DFT results

[r²SCAN+rVV10] polar o-phase (Pca21) Hf0.5Zr0.5O2 (010) film with 4 layers of metal ions and vacuum on both sides, polar axis c, Hf and Zr in alternate planes, in-plane lattice relaxed, with areas as cut, bare (remark: not checked against measurements): lower principal in-plane strain from the bulk's lattice (positive if tensile) = -0.99 %, higher principal in-plane strain from the bulk's lattice (positive if tensile) = 1.91 %, energy gained by relaxing the in-plane lattice = 11.7 meV per cation